Y2NS(10-11) (space group R-3m), terminated by half a plane of N, with Y beneath by r2SCAN -> work function 3.0 eV
NdMgPt(11-20) (space group P-62m), terminated by half a plane of Mg, with 2 Nd beneath by r2SCAN -> work function 2.8 eV
MnNb3S6 (space group P6322), (10-11) surface, ending in S over Nb, S, S, Nb, S and Mn by r2SCAN -> work function 4.4 eV
NiAsSe (space group P213), (100) surface, ending in AsSe over 2 Ni by r2SCAN -> work function 5.0 eV
RbAu5(10-10) (space group P6/mmm), RbAu-terminated, with Au beneath by r2SCAN -> work function 3.0 eV
Zr6Ru7Al16(110) (space group Fm-3m), terminated by half a plane of Al, with 2 Zr beneath by r2SCAN -> work function 4.3 eV
Fe5Pt(110) (space group Cmmm), Fe-terminated, with Fe and Pt beneath by r2SCAN -> work function 4.0 eV
HfNiGa (space group P-62m), (11-21) surface, ending in NiGa over Hf by r2SCAN -> work function 4.5 eV
Ni7Pt(110) (space group Fm-3m), Ni3Pt-terminated, with 4 Ni beneath by r2SCAN -> work function 4.4 eV
Ba2SrPt (space group Pnna), (001) surface, ending in Pt over 2 Ba by r2SCAN -> work function 2.3 eV
BaZnGa2Si(001) (space group Imm2), terminated by half a plane of Ba, with Si beneath by r2SCAN -> work function 2.2 eV
Sr7In3O2(110) (space group Cmmm), terminated by half a plane of Sr, with SrO, Sr and In beneath by r2SCAN -> work function 2.4 eV
HoCu4Cd(111) (space group F-43m), terminated by 3 Cu, with Cd beneath by r2SCAN -> work function 4.2 eV
SrAlSi(0001) (space group P-6m2), Sr-terminated, with AlSi beneath by r2SCAN -> work function 3.1 eV
La3Pt4Ga4(001) (space group Immm), terminated by half a plane of LaPt2, with La beneath by r2SCAN -> work function 3.6 eV
AlB2-type TiB2(10-11) (space group P6/mmm), B-terminated, with Ti beneath by r2SCAN -> work function 4.5 eV; vs experiment: TiB2 (P6/mmm): work function = 4.19 eV
Y3Rh(010) (space group Pnma), Y-terminated, with YRh beneath by r2SCAN -> work function 2.9 eV
LaPd6Bi(100) (space group P4/mmm), terminated by 4 Pd, with LaPd2Bi beneath by r2SCAN -> work function 4.7 eV
Zr3Ta3N(110) (space group Fd-3m), Ta-terminated, with Zr2Ta3N beneath by r2SCAN -> work function 3.6 eV
SrZn5(10-10) (space group P6/mmm), terminated by half a plane of SrZn, with Zn beneath by r2SCAN -> work function 2.6 eV
La4IrSe2S(001) (space group P2/m), terminated by half a plane of La, with 2 Se beneath by r²SCAN+rVV10 -> work function 1.8 eV
Th2AlH4 (space group I4/mcm), (110) surface, ending in 2 H over Th by r2SCAN -> work function 2.9 eV
HfZr2IrAu2Al3(010) (space group Amm2), Zr-terminated, with Au beneath by r2SCAN -> work function 3.5 eV
AgRu2(P2O7)2 (space group P-1), (010) surface, ending in PO over half a plane of O and O by r2SCAN -> work function 5.1 eV
PdSn3(001) (space group Cmce), terminated by half a plane of Pd, with 3 Sn beneath by r2SCAN -> work function 4.3 eV
La4IrPtAu2 (space group P2/m), (001) surface, ending in half a plane of Au over 2 La by r2SCAN -> work function 3.6 eV
CaAgAs(10-10) (space group P-62m), terminated by half a plane of CaAgAs, with Ag beneath by r2SCAN -> work function 3.4 eV
Mg7Zr(001) (space group I4/mmm), Mg-terminated, with Mg beneath by r2SCAN -> work function 3.5 eV
MnPd4(110) (space group I4/m), Pd-terminated, with Pd, Pd and Mn beneath by r2SCAN -> work function 4.8 eV
Rh2Sn(100) (space group Pnma), Rh-terminated, with Rh and Sn beneath by r2SCAN -> work function 4.5 eV
Au2TiAl(100) (space group Fm-3m), terminated by 2 Au, with TiAl beneath by r2SCAN -> work function 4.9 eV
TiMnIrGe(100) (space group F-43m), terminated by half a plane of MnIr, with TiGe beneath by r2SCAN -> work function 3.8 eV